With HISS, we obtain for Sc3S2 (scandium sulfide) (R-3m) a calculated band gap of 0.0 eV. With HSE06, we obtain for Sc3In2GaN6 (P3m1) a calculated band gap of 2.3 eV. Calculations on Ba2SbAsO7 (Imma) with HSE06 yield a calculated band gap of 2.5 eV. Calculations on intermetallic ScNiGa5 (P4/mmm) with PBEsol+DMFT yield a calculated band gap of 0.0 eV.